{"compound": "Al3Ta", "space_group": "I4/mmm", "system": "interstitial Ta, D022 structure", "method": "DFT (r2SCAN)", "remark": "a host atom left its site as it relaxed", "relaxation volume (256-site supercell) [Å³]": 25.2, "distance from the defect atom to the nearest Ta atom [Å]": 2.78}
{"compound": "Nb₃Au₂", "space_group": "I4/mmm", "system": "r2SCAN-relaxed structure", "method": "r2SCAN + Boltzmann transport with a constant mean free path", "remark": "not checked against measurements", "transverse orbital magnetoresistance Δρ/ρ (averaged over three axes, with field times mean free path at 100 T nm) [%]": 1.9, "transverse orbital magnetoresistance Δρ/ρ (averaged over three axes, with field times mean free path at 1000 T nm) [%]": 45, "longitudinal orbital magnetoresistance Δρ/ρ (averaged over three axes, with field times mean free path at 100 T nm) [%]": 1.0, "longitudinal orbital magnetoresistance Δρ/ρ (averaged over three axes, with field times mean free path at 1000 T nm) [%]": 24}
{"compound": "the gas-phase dissociative electron attachment e⁻ + OsO3F → OsO2F⁻ + O", "method": "CCSD(T)//ωB97X-D3(BJ)", "remark": "not checked against measurements; a large triples correction", "thermochemical threshold energy at 0 K [eV]": 1.18}
{"compound": "NiAl(110) slab with one Zr atom substituted at the Ni site 4.2 Å below its Al/Ni-terminated surface", "method": "rev-vdW-DF2", "remark": "this method missed its lab check on pure metals", "substitution energy (Zr taken from solid Zr, Ni returned to ferromagnetic solid Ni) [eV]": 2.49}
{"compound": "amorphous SiO2 with 4.1 OH per nm²", "system": "reaction FC6H4NH2 → C6H5FN* + H* (by N-H scission, opening one of the surface's Si-O bonds), 1.45 nm² cell", "method": "optB88-vdW//r2SCAN+rVV10", "remark": "not checked against measurements; one patch of a glass that a learned potential made; the slab has a lower form", "reaction energy (from the separated reactants to the adsorbed products, with the surface annealed) [eV]": -0.56}
{"compound": "unsupported (010) nanosheet comprising 8 cationic layers of orthorhombic Pbcn-HfO₂", "system": "bare slab, Miller indices for a 4.9 × 5.7 × 5.2 Å cell", "method": "HSE06 on r2SCAN+rVV10 geometries", "remark": "not checked against measurements; the k-mesh can miss a band edge", "ionisation energy (mean of both faces) [eV]": 8.02, "electron affinity (mean of both faces) [eV]": 2.22, "computed band gap (counting any surface states) [eV]": 5.8}
{"compound": "amorphous In-Zn oxide (In:Zn = 1:3)", "system": "O atom (bonded to 1 In and 3 Zn; 2.84 Å from the defect) at an O vacancy holding one H (charge +1; as H on metal; the missing O was bonded to 1 In and 3 Zn; nearest metals Zn at 1.9 Å, Zn at 2.0 Å, In at 2.3 Å, Zn at 2.4 Å and Zn at 3.1 Å)", "method": "LAK on r2SCAN geometries", "remark": "such values missed their lab check; a learned potential made the glass", "quadrupole coupling C_Q of ¹⁷O [MHz]": -2.23}
{"compound": "gas-phase reaction CH3CH2SH + cyclo[OSiH2OSiH2OSiH2] → CH3CH2SSiH2OSiH2OSiH2OH", "system": "second reactant: a molecular model of a siloxane ring of three Si; surface modeled: silica", "method": "PW6B95-D3(BJ)//ωB97X-D3(BJ)", "remark": "not checked against measurements", "reaction enthalpy at 298 K [kJ/mol]": 21.7}
{"compound": "short-circuited Ir(111)/ZrO₂(001)/Ir(111) capacitor with a polar Pca2_1 film", "system": "thickness 8 cation planes, fcc-Ir strained in plane to the ferroelectric, atomically sharp interfaces, monodomain, polarization with respect to the cubic fluorite phase", "method": "PBEsol on r2SCAN+rVV10 geometries", "remark": "the same calculation in r2SCAN+rVV10 missed its lab check; the electrode is strained by up to 6.2%; includes any change in the interface's bonding", "change in the electron barrier on polarization switching (pointing away from the electrode minus toward it) [eV]": 0.27}
{"compound": "amorphous indium gallium zinc oxide with an atomic ratio of In:Ga:Zn = 1:1:4", "system": "O atom (of a hydroxyl; neighbours Zn at 2.04 Å (which has 5 O), Zn at 2.05 Å (4 O), In at 2.14 Å (5 O); H at 0.991 Å; 0.99 Å from the defect) at interstitial H (charge +1; as a hydroxyl; nearest metals In at 2.5 Å, Zn at 2.5 Å, Zn at 2.5 Å, Zn at 2.7 Å and In at 2.8 Å), 1 eV broadening, energies calibrated against the measured ZnO peak", "method": "r2SCAN with half a core hole", "remark": "such values missed their lab check; a learned potential made the glass; includes a lasting rearrangement of the glass", "onset of the O K-edge absorption (where the cross-section reaches 0.25 Mb) [eV]": 533.82, "centroid of the O K-edge absorption (over 528 to 548 eV) [eV]": 540.27, "peak energy of the O K-edge absorption (1st of 3 peaks) [eV]": 536.6, "peak energy of the O K-edge absorption (2nd of 3 peaks) [eV]": 540.3, "peak energy of the O K-edge absorption (3rd of 3 peaks) [eV]": 546.3}
{"compound": "fluorinated wurtzite ZnO(0001), with 5.6 bridging F per nm², after adsorbing 3.7 HF per nm²", "system": "removal of one surface atom as ZnF2(g), 1.08 nm² cell", "method": "rev-vdW-DF2//r2SCAN+rVV10", "remark": "not checked against measurements; a rebuilt layer, which a real surface needn't reach; an upper bound; the polar slab has an unscreened field", "removal energy (at the easiest site found, with any ligands taken from the surface) [eV]": 3.48}
{"compound": "tetragonal (P42/nmc) ZrO2 with Te on 12.5% of the cation sites", "system": "stress-free, one quasi-random Zr28Te4O64 cell", "method": "HSE06 on r2SCAN+rVV10 geometries", "remark": "not checked against measurements", "highest filled level relative to the polar Pca21 phase's (aligned at the anions) [eV]": -0.16, "lowest empty level relative to the polar Pca21 phase's (aligned at the anions) [eV]": -0.01}
{"compound": "Ga-P bond breaking by HCl(aq) in GaP modeled as a Ga(OH)₂(H₂O)-PH₂ cluster", "system": "reactants plus 3 explicit H2O, preformed etchant complex conc. 1 M, incoming group attaches to the metal first", "method": "ωB97M-V/C-PCM//B3LYP-D4", "remark": "this method missed its lab check; the vibrations don't confirm a saddle; includes the metal's uptake of water; the metal may hold too few waters", "Gibbs energy of the first transition state relative to the separated reactants (Ga-Cl forms, 25 °C) [kJ/mol]": -28.6}
{"compound": "free-standing graphene with a four-atom hole (one C and its three neighbours)", "system": "laterally periodic 68-atom layer", "method": "r2SCAN+rVV10", "work function [eV]": 4.83}
{"compound": "bare Ru(0001)", "system": "reaction RuO4 → RuO3* + O* at a full inhibitor layer of 1,2,4-triazole (bound by triazole → C2H3N3*; 3.8 per nm²), less one molecule per cell,, 1.57 nm² cell, gas at 10 Pa", "method": "transition-state theory on optB88-vdW//r2SCAN+rVV10", "remark": "not checked against measurements; from a constrained structure, not a true saddle; with estimated vibrations", "log10 of the reverse rate constant in s⁻¹ (250 °C)": 9.2, "log10 of the reaction probability per collision (250 °C)": 0.0}
{"compound": "h-BN", "system": "interstitial hydrogen atom, at the measured lattice, charge -1, atom: N with 3 B at 1.42 to 1.54 Å, 2.2 Å from the defect", "method": "DFT (r2SCAN)", "Bader charge of N (ground state) [e]": -2.20, "change in the Bader charge of N (from the perfect crystal) [e]": 0.02}
{"compound": "low-density non-crystalline InGaZnO₄ (mass density 5.53 g/cm³)", "system": "Zn atom (bonded to 4 O; 2.36 Å from the defect) at an O vacancy holding two H (charge +2; as one H on metal and a hydroxyl; the missing O was bonded to 1 Ga and 2 Zn; nearest metals Ga at 2.1 Å, Zn at 2.2 Å, Zn at 2.5 Å, Zn at 3.3 Å and Ga at 3.9 Å)", "method": "DFT (r2SCAN)", "remark": "such values missed their lab check; a learned potential made the glass", "quadrupole coupling C_Q of ⁶⁷Zn [MHz]": 10.9, "field-gradient asymmetry η": 0.45}
{"compound": "trisilylamine adsorbed on bare rutile SnO2(110)", "system": "molecular adsorption, coverage 0.78 nm⁻²", "method": "r2SCAN+rVV10", "remark": "at best metastable, as a reacted form is lower in r2SCAN+rVV10", "shortest bond from adsorbate N to surface Sn [Å]": 2.27, "shortest bond from adsorbate Si to surface O [Å]": 1.74, "largest change in Si-N bond length on adsorption [Å]": 0.212, "largest change in Si-H bond length on adsorption [Å]": 0.044}
{"compound": "decomposition of surface-bound CH₃CH(CH₃)OH to surface-bound CH₃CH(CH₃)O and H on Rh(111) with 9.9 coadsorbed CO per nm²", "system": "simulation cell of 1.01 nm² in the surface plane", "method": "harmonic transition-state theory on r2SCAN+rVV10//rev-vdW-DF2", "remark": "the same calculation in rev-vdW-DF2 missed its lab check on clean surfaces' barriers; the slab's lower magnetic state isn't used; may be too fast, as any rise to the separated fragments isn't counted", "log10 of the forward rate constant in s⁻¹ (200 °C)": -1.4, "log10 of the forward rate constant in s⁻¹ (300 °C)": 1.1, "log10 of the forward rate constant in s⁻¹ (400 °C)": 2.8, "log10 of the reaction probability per collision from the gas (300 °C, if the layer doesn't block it)": -8.3}
{"compound": "amorphous indium gallium zinc oxide with an atomic ratio of In:Ga:Zn = 4:2:3", "system": "In atom (bonded to 6 O at 2.18 to 2.27 Å), defect-free, melt-quenched sample 6", "method": "r2SCAN with semicore states", "remark": "such values missed their lab check, which had only other elements; a learned potential made the glass", "quadrupole coupling C_Q of ¹¹⁵In [MHz]": 121}
{"compound": "[WO(C₄H₄O₅)(OH)₂] species in an aqueous medium", "system": "octahedral, singlet, ligand bound by 1 alcohol O and 2 carboxyl O, protonated at carboxyl O; ligand, in any protonation state: L-malate", "method": "ωB97M-V/SMD//B3LYP-D4 with 12 explicit outer waters", "total intrinsic atomic orbital charge on the outer waters [e]": 0.21}
{"compound": "Ga-Zn-O in the amorphous phase (Ga:Zn at. ratio 1:5)", "system": "O atom (bonded to 1 Ga and 3 Zn at 1.90 to 2.02 Å), defect-free, melt-quenched sample 2", "method": "HSE06 on r2SCAN geometries", "remark": "such values missed their lab check; a learned potential made the glass", "quadrupole coupling C_Q of ¹⁷O [MHz]": 1.40}
{"compound": "clean W(110) vs. amorphous HfO₂ with 6.7 OH/nm²", "system": "initial uptake of tetrakis(dimethylamido)hafnium after the inhibitor trimethylamine (100 Pa; a full layer wherever it stays), 10 Pa precursor partial pressure", "method": "transition-state theory on optB88-vdW//r2SCAN+rVV10 (no better than guessing on published processes)", "remark": "r2SCAN+rVV10 missed its lab check on sticking probabilities; first steps on ideal surfaces, not a film's selectivity; one patch of a glass that a learned potential made; this approach missed its lab check on selectivity; uptake on W(110) may be too high", "log10 of the uptake rate on W(110) over that on HfO2 (150 °C)": -12.7, "log10 of the uptake rate on W(110) over that on HfO2 (250 °C)": -12.3, "log10 of the uptake rate on W(110) over that on HfO2 (350 °C)": -12.0}
{"compound": "Si adatom on Mo/Si-terminated A15 Mo3Si(100)", "system": "unreconstructed surface, lowest-energy termination", "method": "r2SCAN + transition-state theory with r2SCAN vibrations", "remark": "this method missed its lab check on pure metals' adatoms", "log10 of the defect's own diffusion coefficient in cm²/s at 300 °C (along the faster of two perpendicular surface axes)": -8.1, "log10 of the surface mass-transport diffusivity δD in cm³/s at 100 °C (along the faster of two perpendicular surface axes, stoichiometric crystal)": -28.0, "log10 of the surface mass-transport diffusivity δD in cm³/s at 300 °C (along the faster of two perpendicular surface axes, stoichiometric crystal)": -21.7, "log10 of the surface mass-transport diffusivity δD in cm³/s at 400 °C (along the faster of two perpendicular surface axes, stoichiometric crystal)": -19.9}